Simulation summary

CaYCu2Ga4 (space group Amm2) / PET-OMat-S (machine-learned potential) / bulk modulus: 67 GPa